According to DFT (r2SCAN), LiY6Al3Se14 in P3 has a mean atomic volume of 23.6 A^3/atom.
At the DFT (r2SCAN) level, Ba4Ir2O9 in #164 shows a bulk modulus K of 93 GPa.